Calculated properties

With r2SCAN, we obtain for SnY5S4 in I4/m a density of electronic states at ε_F of 0.35 per eV per atom. With r2SCAN, we obtain for SnAu5Pd6 in Immm a N_4d(E_F) of Pd in states/(eV·Pd atom) of 0.20, a N_5d(E_F) of Au in states/(eV·Au atom) of 0.094, a N_5s(E_F) of Sn in states/(eV·Sn atom) of 0.084 and a N_5p(E_F) of Sn in states/(eV·Sn atom) of 0.30. With r2SCAN, we obtain for Sn2Ni4MnCr in R-3m a magnetization M of 1.06 μ_B/atom. With r2SCAN+rVV10, we obtain for Pu2KBr6 in P-31m a formation energy from the elements of -1.93 eV/atom.